DFT results

crystal & method & remark & result & experiment \\
\hline
AuSn(10$\bar{1}$0) [P6$_{3}$/mmc] contact to La$_{2}$SiO$_{5}$(010) [P2$_{1}$/c] & r²SCAN+rVV10 with HSE06 band edges & this method failed a lab check: a barrier's change between two metals on one substrate & n-type Schottky barrier 2.48 eV; p-type Schottky barrier 3.77 eV & - \\
I4/mcm Nb5Ge3(211) on R-3m Th3N4(0001) & r²SCAN+rVV10 with HSE06 band edges & this method failed a lab check: a barrier's change between two metals on one substrate & n-type Schottky barrier 0.483 eV; p-type Schottky barrier 1.75 eV & - \\
Ag(110) [Fm$\bar{3}$m] contact to TlF(100) [Pbcm] & r²SCAN+rVV10 with HSE06 band edges & this method failed a lab check: a barrier's change between two metals on one substrate & n-type Schottky barrier 0.695 eV; p-type Schottky barrier 2.80 eV & - \\
Ag(100) [Fm$\bar{3}$m] contact to SrZn$_{2}$P$_{2}$(10$\bar{1}$1) [P$\bar{3}$m1], coincidence cell 2 & r²SCAN+rVV10 with HSE06 band edges & this method failed a lab check: a barrier's change between two metals on one substrate & n-type Schottky barrier 0.782 eV; p-type Schottky barrier 0.663 eV & - \\
Zr$_{9}$S$_{2}$(001) [I4$_{1}$/amd] contact to AgInTe$_{2}$(001) [I$\bar{4}$2d] & r²SCAN+rVV10 with HSE06 band edges & this method failed a lab check: a barrier's change between two metals on one substrate & n-type Schottky barrier 0.601 eV; p-type Schottky barrier 0.196 eV & - \\
TiAl/ZnTe(110) metal-semiconductor junction & r²SCAN with HSE06 band edges & this method failed a lab check: a barrier's change between two contacts on one III–V crystal; this method failed a lab check: a barrier's change between two nitrides or other such compounds on Si or Ge & n-type Schottky barrier 1.10 eV; p-type Schottky barrier 0.864 eV & - \\
Al(110) [Fm$\bar{3}$m] contact to Sr$_{2}$Nb$_{2}$O$_{7}$(010) [Cmc2$_{1}$] & r²SCAN+rVV10 with HSE06 band edges & this method failed a lab check: a barrier's change between two metals on one substrate & n-type Schottky barrier -0.125 eV; p-type Schottky barrier 4.18 eV & - \\
1L-α-In$_{2}$Se$_{3}$ (octahedral In down) in contact with HfSiS & r²SCAN+rVV10 with HSE06 band edges & this method failed a lab check: a barrier's change between two contacts, against spectra & n-type Schottky barrier -0.203 eV; p-type Schottky barrier 1.74 eV & - \\
K(100) [Im$\bar{3}$m] contact to Bi$_{2}$GeO$_{5}$(100) [Cmc2$_{1}$] & r²SCAN+rVV10 with HSE06 band edges & this method failed a lab check: a barrier's change between two metals on one substrate & n-type Schottky barrier 0.562 eV; p-type Schottky barrier 2.97 eV & - \\
Fm-3m Ag(100) on P-4m2 HgCdTe2(001) [zincblende (100)] & r²SCAN+rVV10 with HSE06 band edges & this method failed a lab check: a barrier's change between two metals on one substrate & n-type Schottky barrier -0.139 eV; p-type Schottky barrier 0.571 eV & - \\
AuZn(110) [Pm$\bar{3}$m] contact to CdCN$_{2}$(01$\bar{1}$2) [R$\bar{3}$m] & r²SCAN+rVV10 with HSE06 band edges & this method failed a lab check: a barrier's change between two metals on one substrate & n-type Schottky barrier 2.16 eV; p-type Schottky barrier 1.44 eV & - \\
Ag(111) [Fm$\bar{3}$m] contact to UO$_{2}$F$_{2}$(0001) [R$\bar{3}$m] & r²SCAN+rVV10 with HSE06 band edges & this method failed a lab check: a barrier's change between two metals on one substrate & n-type Schottky barrier 0.866 eV; p-type Schottky barrier 3.44 eV & - \\
Hf/InGaP$_{2}$(001) metal-semiconductor junction & r²SCAN with HSE06 band edges & this method failed a lab check: a barrier's change between two contacts on one III–V crystal; this method failed a lab check: a barrier's change between two nitrides or other such compounds on Si or Ge & n-type Schottky barrier 0.795 eV; p-type Schottky barrier 0.939 eV & - \\
TaN/Ga$_{2}$AsP(110) metal-semiconductor junction & r²SCAN with HSE06 band edges & this method failed a lab check: a barrier's change between two contacts on one III–V crystal; this method failed a lab check: a barrier's change between two nitrides or other such compounds on Si or Ge & n-type Schottky barrier 1.20 eV; p-type Schottky barrier 0.612 eV & - \\
Na$_{2}$O(111)/Cu(111) interface & r²SCAN+rVV10 with HSE06 band edges & - & n-type Schottky barrier 2.54 eV & - \\
CuMnAs(110) [P4/nmm] contact to MgCl$_{2}$(0001) [P$\bar{3}$m1], coincidence cell 2 & r²SCAN+rVV10 with HSE06 band edges & this method failed a lab check: a barrier's change between two metals on one substrate & n-type Schottky barrier 1.46 eV; p-type Schottky barrier 5.54 eV & - \\
ErSi/CdS(0001) metal-semiconductor junction & r²SCAN with HSE06 band edges & this method failed a lab check: a barrier's change between two contacts on one III–V crystal; this method failed a lab check: a barrier's change between two nitrides or other such compounds on Si or Ge; 4f levels left out & n-type Schottky barrier -0.209 eV; p-type Schottky barrier 2.37 eV & - \\
1L-WSi$_{2}$N$_{4}$ in contact with Cd(0001) & r²SCAN+rVV10 with HSE06 band edges & this method failed a lab check: a barrier's change between two contacts, against spectra & n-type Schottky barrier 0.483 eV; p-type Schottky barrier 2.21 eV & - \\
Cu$_{3}$Al(100) [Pmmn] contact to CoF$_{2}$(100) [P4$_{2}$/mnm] & r²SCAN+rVV10 with HSE06 band edges & this method failed a lab check: a barrier's change between two metals on one substrate & n-type Schottky barrier 2.65 eV; p-type Schottky barrier 2.31 eV & - \\
Im-3m Ta(100) on I-42m Zr3GeO8(001) & r²SCAN+rVV10 with HSE06 band edges & this method failed a lab check: a barrier's change between two metals on one substrate & n-type Schottky barrier 1.20 eV; p-type Schottky barrier 4.52 eV & - \\
MgPd(111) [Pm$\bar{3}$m] contact to SrUO$_{4}$(01$\bar{1}$2) [R$\bar{3}$m] & r²SCAN+rVV10 with HSE06 band edges & this method failed a lab check: a barrier's change between two metals on one substrate & n-type Schottky barrier 0.478 eV; p-type Schottky barrier 2.88 eV & - \\
FeNi$_{3}$(100) [Pm$\bar{3}$m] contact to KAlF$_{4}$(001) [P4/mbm] & r²SCAN+rVV10 with HSE06 band edges & this method failed a lab check: a barrier's change between two metals on one substrate & n-type Schottky barrier 6.00 eV; p-type Schottky barrier 3.70 eV & - \\
NdS(100) [Fm$\bar{3}$m] contact to SmSF(001) [P4/nmm] & r²SCAN+rVV10 with HSE06 band edges & this method failed a lab check: a barrier's change between two metals on one substrate; 4f levels left out & n-type Schottky barrier -0.425 eV; p-type Schottky barrier 2.46 eV & - \\
Pt(100) [Fm$\bar{3}$m] contact to YCuO$_{2}$(11$\bar{2}$2) [P6$_{3}$/mmc] & r²SCAN+rVV10 with HSE06 band edges & this method failed a lab check: a barrier's change between two metals on one substrate & n-type Schottky barrier 2.88 eV; p-type Schottky barrier 1.05 eV & - \\
Ta(110) [Im$\bar{3}$m] contact to CuGaSe$_{2}$(101) [I$\bar{4}$2d] & r²SCAN+rVV10 with HSE06 band edges & this method failed a lab check: a barrier's change between two metals on one substrate & n-type Schottky barrier 0.460 eV; p-type Schottky barrier 0.904 eV & - \\
amorphous Al0.8Be0.2O1.4 on GaN & r²SCAN with hybrid band edges & a learned potential made the glass; this method failed a lab check: barrier for electrons & CBO (insulator − the semiconductor) 2.81 eV & - \\
TiO2-terminated SrTiO$_{3}$(001)/Mo(110) interface & r²SCAN+rVV10 with HSE06 band edges & - & n-type Schottky barrier 0.176 eV & - \\
NiSi$_{2}$/InP(110) metal-semiconductor junction & r²SCAN with HSE06 band edges & this method failed a lab check: a barrier's change between two contacts on one III–V crystal; this method failed a lab check: a barrier's change between two nitrides or other such compounds on Si or Ge & n-type Schottky barrier 0.366 eV; p-type Schottky barrier 0.970 eV & - \\
V$_{3}$S(110) [I$\bar{4}$2m] contact to MgSiAs$_{2}$(110) [I$\bar{4}$2d] & r²SCAN+rVV10 with HSE06 band edges & this method failed a lab check: a barrier's change between two metals on one substrate & n-type Schottky barrier 0.696 eV; p-type Schottky barrier 1.06 eV & - \\
Al/Ga$_{2}$AsSb(110) metal-semiconductor junction & r²SCAN with HSE06 band edges & this method failed a lab check: a barrier's change between two contacts on one III–V crystal; this method failed a lab check: a barrier's change between two nitrides or other such compounds on Si or Ge & n-type Schottky barrier 0.177 eV; p-type Schottky barrier 0.235 eV & - \\
monolayer MoS2 on Ti(0001) & r²SCAN+rVV10 with HSE06 band edges & the sheet didn't stay whole; this method failed a lab check: a barrier's change between two contacts, against spectra & n-type Schottky barrier 0.815 eV; p-type Schottky barrier 1.26 eV & - \\
Hf/Si(110) metal-semiconductor junction & r²SCAN with HSE06 band edges & - & n-type Schottky barrier 0.316 eV; p-type Schottky barrier 0.803 eV & Hf on Si: Schottky barrier for electrons = 0.58 eV (n-type Si), Schottky barrier for holes = 0.9 eV (p-type) \\